1. ZrSiO4 (space group I41/amd), P on Si's site, charge -2, spin 1/2, about C1 symmetry: DD-PBE0 on HSE06 geometries (remark: this charge is never the stable one) total spin-up minus spin-down population of the O atoms 0.37 electrons, total spin-up minus spin-down population of the P atoms 0.49 electrons, total spin-up minus spin-down population of the Si atoms 0.04 electrons, total spin-up minus spin-down population of the Zr atoms 0.09 electrons
2. m-O2Zr, Zr-site Ru, spin-1/2 center with charge -3 and roughly C1 symmetry: DD-PBE0 on HSE06 geometries (remark: this charge is never the stable one) total spin-up minus spin-down population of the O atoms 0.12 electrons, total spin-up minus spin-down population of the Ru atoms 0.92 electrons, total spin-up minus spin-down population of the Zr atoms -0.04 electrons
3. anatase TiO2 (space group I41/amd), vanadium (V, which isn't a vacancy) on Ti's site, charge 0, spin 1/2, about Cs symmetry: DD-PBE0 on HSE06 geometries total spin-up minus spin-down population of the O atoms 0.00 electrons, total spin-up minus spin-down population of the Ti atoms 0.04 electrons, total spin-up minus spin-down population of the V atoms 0.96 electrons
4. zincite (OZn), Zn-site Rh, charge state 0, total spin 3/2, approximate point group C3v: DD-PBE0 on HSE06 geometries total spin-up minus spin-down population of the O atoms 0.61 electrons, total spin-up minus spin-down population of the Rh atoms 2.34 electrons, total spin-up minus spin-down population of the Zn atoms 0.05 electrons
5. alpha-quartz SiO2 (space group P3221), S on O's site next to Zr on Si's site, charge +1, spin 1/2, about C1 symmetry: r2SCAN on HSE06 geometries total spin-up minus spin-down population of the O atoms 0.15 electrons, total spin-up minus spin-down population of the S atoms 0.85 electrons, total spin-up minus spin-down population of the Si atoms 0.00 electrons, total spin-up minus spin-down population of the Zr atoms -0.01 electrons
6. antiferrodistortive O3SrTi, Ti-site Pd, spin-1/2 center with charge -1 and roughly C1 symmetry: PBEsol on HSE06 geometries (remark: some of the distortion may be the host's own) total spin-up minus spin-down population of the O atoms 0.35 electrons, total spin-up minus spin-down population of the Pd atoms 0.54 electrons, total spin-up minus spin-down population of the Sr atoms -0.01 electrons, total spin-up minus spin-down population of the Ti atoms 0.11 electrons